DFT results

formula & symmetry & case & functional & remark & result \\
\hline
Pb$_5$In$_7$ & Pmm2 & +2.25% biaxial strain in the (001) plane & r2SCAN meta-GGA & doubtful & strain-induced change in total energy 3.283 meV atom⁻¹ \\
Li$_3$PO$_4$ & Pnma & +3% biaxial strain in the (010) plane & r2SCAN+D3(BJ)-ATM & - & strain-induced change in total energy 6.514 meV atom⁻¹; average of the two in-plane principal stresses (tension taken as positive) 3.603 GPa \\
D024 Pt$_3$Ti & - & +2.25% shear strain between [0001] and [11-20] & PET-OMat-S (machine-learned potential) & - & strain-induced change in total energy 2.062 meV atom⁻¹; shearing stress 1.922 GPa \\
PtSnTi$_2$S$_8$ & P2/m & -1% biaxial strain in the (001) plane & r2SCAN+D3(BJ) & - & strain-induced change in total energy 2.224 meV atom⁻¹; average of the two in-plane principal stresses (tension taken as positive) -1.678 GPa \\
chalcopyrite GaAgTe$_2$ & - & +1.5% biaxial strain in the (001) plane & DFT (PBEsol) & - & strain-induced change in total energy 1.999 meV atom⁻¹; average of the two in-plane principal stresses (tension taken as positive) 0.748 GPa \\
AgCuGeS$_3$ & Cm & -0.75% biaxial strain in the (001) plane & r2SCAN meta-GGA & - & strain-induced change in total energy 0.648 meV atom⁻¹; average of the two in-plane principal stresses (tension taken as positive) -0.606 GPa \\
Cd$_2$SSe & R$\bar{3}$m & +4.5% shear strain between [1-100] and [11-20] & rev-vdW-DF2 & - & strain-induced change in total energy 4.005 meV atom⁻¹; shearing stress 1.372 GPa \\
Zn$_2$Rh$_3$Sb & P$\bar{3}$m1 & -0.8% uniaxial strain along [11-20] & DFT-LDA & doubtful & strain-induced change in total energy 0.174 meV atom⁻¹ \\
WC-type ZrTe & - & -1.2% uniaxial strain along [11-20] & PET-OMAD-S (machine-learned potential) & - & strain-induced change in total energy 1.182 meV atom⁻¹; tension-positive uniaxial stress -1.365 GPa \\
Ga$_2$Co$_2$Yb & I4/mmm & -1% biaxial strain in the (001) plane & MACE-MPA-0 (machine-learned potential) & - & strain-induced change in total energy 1.159 meV atom⁻¹; average of the two in-plane principal stresses (tension taken as positive) -1.132 GPa \\
InGaAlSb3 & Cm & +3% uniaxial strain along [001], other dimensions held & DFT (PBEsol) & - & strain-induced change in total energy 6.210 meV atom⁻¹; tension-positive uniaxial stress 2.127 GPa \\
CdZn4O5 & Immm & +3% uniaxial strain along [010] & DFT-LDA & - & strain-induced change in total energy 5.191 meV atom⁻¹; tension-positive uniaxial stress 5.316 GPa \\
Al$_2$CoIr & P4/mmm & +2% biaxial strain in the (001) plane & r2SCAN meta-GGA & doubtful & strain-induced change in total energy 12.23 meV atom⁻¹ \\
LaY3Ge2Mo2O16 & C2 & +3% biaxial strain in the (010) plane, other dimensions held & r2SCAN meta-GGA & - & strain-induced change in total energy 22.80 meV atom⁻¹; average of the two in-plane principal stresses (tension taken as positive) 9.512 GPa \\
Pb4STe3 & R-3m & +3% biaxial strain in the (0001) plane & PET-MAD-S 1.6 (machine-learned potential) & - & strain-induced change in total energy 9.341 meV atom⁻¹; average of the two in-plane principal stresses (tension taken as positive) 1.468 GPa \\
La5Y3Sb8 & R-3m & +2.25% biaxial strain in the (0001) plane, other dimensions held & DFT (PBEsol) & - & strain-induced change in total energy 12.52 meV atom⁻¹; average of the two in-plane principal stresses (tension taken as positive) 2.755 GPa \\
NbTiGe$_2$Si$_2$ & C2 & -0.8% uniaxial strain along [010] & PET-OMAD-S (machine-learned potential) & - & strain-induced change in total energy 0.755 meV atom⁻¹; tension-positive uniaxial stress -1.983 GPa \\
3R-WS2 & R3m & +1.5% uniaxial strain along [1-100], other dimensions held & GFN1-xTB (tight binding) & doubtful: it relaxed to a cell whose proportions differ from the given one's by over 8% & strain-induced change in total energy 2.400 meV atom⁻¹; tension-positive uniaxial stress 2.947 GPa \\
Hg$_3$Cd$_5$Se$_6$Te$_2$ & R3m & +1.5% uniaxial strain along [1-100] & DFT (PBEsol) & - & strain-induced change in total energy 0.746 meV atom⁻¹; tension-positive uniaxial stress 0.587 GPa \\
Ni$_5$Co & P$\bar{6}$2m & +2% biaxial strain in the (0001) plane & EAM (force field) & - & strain-induced change in total energy 9.783 meV atom⁻¹; average of the two in-plane principal stresses (tension taken as positive) 6.721 GPa \\
C6H11NO2 & P-1 & +1.5% uniaxial strain along [010] & r2SCAN+D3(BJ) & - & strain-induced change in total energy 0.112 meV atom⁻¹ \\
Ga$_3$Ca$_3$Si$_2$SbO$_{14}$ & P321 & +3% biaxial strain in the (0001) plane, other dimensions held & r2SCAN meta-GGA & - & strain-induced change in total energy 14.85 meV atom⁻¹; average of the two in-plane principal stresses (tension taken as positive) 6.498 GPa \\
MgZnSe2 & P-6m2 & +2% uniaxial strain along [0001] & DFT-LDA & - & strain-induced change in total energy 2.213 meV atom⁻¹; tension-positive uniaxial stress 1.510 GPa \\
stannite Cu2ZnGeSe4 & I-42m & -1% biaxial strain in the (100) plane & DFT-LDA & - & strain-induced change in total energy 1.141 meV atom⁻¹; average of the two in-plane principal stresses (tension taken as positive) -0.882 GPa \\